Simulation summary

[hybrid DFT (HSE06)] LaZrNi2Ge2 (No. 164), (11-20) facet, 8.3 Å thick film: calculated bandgap = 0.00 eV
[hybrid DFT (HSE06)] K2NaMnCl6 (I4/m), Cs substituting for K, 1 in 6: calculated largest spacing between adjacent energy levels near the Fermi level = 1.951 eV, calculated energy gap between occupied and unoccupied states = 1.758 eV, cell spin magnetic moment = 12 μ_B, highest spin magnetic moment among all atomic sites = 3.900 μ_B
[optB88-vdW] SrTiSn3 (P63/mmc): N(E) within ~0.4 eV of EF = 0.663 states/eV per atom
[sX-LDA] Zr3S2Se4 (No. 12): calculated minimum direct energy gap = 0.890 eV, hole effective mass (harmonic mean over directions) = 0.497 m₀
[DFT (LDA)] Ni2TlSe2 (No. 139), (101) facet, 3.7 Å thick film: N(E) within ~0.2 eV of EF = 0.814 states/eV per atom
[PBEsol+D3(BJ)] MgBeSe2 (No. 156), (11-20) facet, 5.8 Å thick film: E_vac − E_CBM = 3.01 eV
[hybrid DFT (HSE06)] RhCu5 (Cmmm): N(E) within ~0.4 eV of EF = 0.285 states/eV per atom
[PET-MAD-S 1.6 (machine-learned potential)] Sc2SeS (No. 194), phosphorus at the selenium position, 1 of 8 replaced: substitution energy = 0.49 eV
[DFT (LDA)] WMoO4 (No. 187), neutral missing oxygen atom (next to 3 Mo), referenced to the elemental phases, 24 atoms per supercell, biaxial ε∥ = +2% in (0001) (remark: doubtful: it includes the strain energy of another functional's geometry): defect formation enthalpy ΔHf = 4.99 eV
[DFT-PBEsol] CoCu2 (No. 225), (111) facet, 12.5 Å thick film: workfunction = 4.93 eV
[HSE12] InGa3P3As (No. 6): me* = 0.14 m₀
[hybrid DFT (HSE06)] PtCu3 (No. 221), cadmium at the copper position, 1 of 24 replaced: substitution energy = -0.25 eV
[DFT (r2SCAN)] TiTa4Mn5 (No. 123), (110) facet, 4.3 Å thick film (remark: doubtful): surface energy σ = 2.57 J/m^2
[DFT (r2SCAN)] Cu2Co8Ni (No. 12): calculated bandgap = 0.00 eV
[r²SCAN+rVV10] Sc3P (No. 62): N(E) within ~0.4 eV of EF = 0.894 states/eV per atom
[BLYP] Cd2HgTe3 (P-4m2), neutral Cd vacancy (site 2 of 3), 24-atom cell, from the pure elements (remark: doubtful: it includes the strain energy of another functional's geometry): defect formation enthalpy ΔHf = 1.74 eV
[DFT-PBEsol] NaLi2AgI4 (I-42m), (100) surface, 13.2 Å film: E_vac − E_CBM = 3.42 eV
[SOGGA] Ti6RuCu5 (No. 8): N(E) within ~0.4 eV of EF = 0.813 states/eV per atom
[hybrid DFT (HSE06)] Pb2SSe (No. 65), tin at the lead position (next to 2 S and 4 Se), doped with 6.25% tin: unit-cell edge length a = 8.583 Å, b-axis lattice constant = 12.13 Å, unit-cell edge length c = 8.568 Å, average bond length at the dopant site (6 nearest neighbors) = 2.997 Å, change in average atomic volume = -0.314 %
[PET-MAD-S 1.6+D3(BJ) (machine-learned potential)] Fr2Tl3I5 (No. 12), neutral missing thallium atom (6-fold site), 30-atom supercell, referenced to the pure elements: defect formation enthalpy ΔHf = 0.37 eV
[DFT-PBEsol] LaSnO, slab model of the (100) surface, slab thickness of about 10 Å, indexed in the ordered cell, La atoms nearest the surface replaced with Gd: calculated bandgap = 0.00 eV
[hybrid DFT (HSE06)] InAu7Ge2 (I4/mmm), (100) surface, 4.3 Å film (remark: doubtful: the cells may differ in a second way, such as a distortion that only some of them made, so their differences needn't come from the stated change): workfunction = 4.43 eV
[BEEF-vdW] PtNi3 (No. 166): magnetic moment per atom = 0.57 μB/atom [experiment: Ni0.75Pt0.25 (alloy): saturation moment per atom 0.44 μB]
[PBEsol+D3] Ag2S3 (No. 43), (100) facet, 12.0 Å thick film: calculated bandgap = 0.96 eV
[DFT-PBEsol] Zr3Nb3C2N4 (No. 99), tantalum at the niobium position (site 1 of 3), 1 of 12 replaced: N(E) within ~0.4 eV of EF = 0.348 states/eV per atom
[r²SCAN+D3(BJ)-ATM] Hf3InN (Cmcm), neutral In vacancy, 30-atom cell, from the pure elements (remark: doubtful: it includes the strain energy of another functional's geometry): defect formation enthalpy ΔHf = 2.97 eV
[MS0] ScIn2AlN4 (I-4), (100) surface, 9.6 Å film (remark: doubtful: it includes the strain energy of another functional's geometry): surface energy σ = 2.89 J/m^2
[hybrid DFT (HSE06)] Ba2RhNi2 (No. 166), (11-20) facet, 6.3 Å thick film (remark: doubtful: it includes the strain energy of another functional's geometry): surface energy σ = 0.77 J/m^2
[DFT-PBEsol] Cd3ZnHg2O6 (No. 12): elastic Debye temperature θD = 210.4 K
[SCAN] CaNbGe (No. 139): N(E) within ~0.4 eV of EF = 0.570 states/eV per atom
[HISS] Ag2TeS2Se (No. 36), (010) facet, 8.4 Å thick film: E_vac − E_CBM = 3.75 eV
[mTASK] benitoite-type BaSi4O9, cadmium at the silicon position (6-fold site), 1 of 8 replaced: cell spin magnetic moment = 1.996 μ_B, highest spin magnetic moment among all atomic sites = 0.238 μ_B